Calculated properties

LAK run on ordered Sn0.25Si0.75 in P3m1, (11-20) facet, hydrogen-terminated film, 10.0 Å thick finished: E_vac − E_CBM = 3.13 eV
LDA run on WMoSSe3 in Pmn21 (remark: doubtful) finished: effective mass of electrons = 0.50 m_0
PW91 run on MoAl2 in Cmmm, (010) facet, 12.1 Å thick film (remark: doubtful: it includes the strain energy of another functional's geometry) finished: surface energy γ = 1.84 J m⁻²
LDA run on HfPtS2Se2 in Pm, neutral S-on-Pt antisite, 24-atom cell, from the pure elements (remark: doubtful: it includes the strain energy of another functional's geometry) finished: E_form = 1.83 eV